First-principles data

sapphire (Al2O3), substitutional hafnium impurity at the aluminum site adjacent to a substitutional hafnium impurity at the aluminum site, charge -1, spin 1/2, about Ci symmetry by PBEsol on HSE06 geometries → total aluminum spin population 0.05 electrons, total hafnium spin population 0.61 electrons, total oxygen spin population 0.34 electrons
2H-AlN, substitutional zirconium impurity at the aluminum site adjacent to a missing nitrogen atom, charge -1, spin 1/2, about Cs symmetry by HSE06 → total aluminum spin population 0.41 electrons, total nitrogen spin population 0.23 electrons, total zirconium spin population 0.35 electrons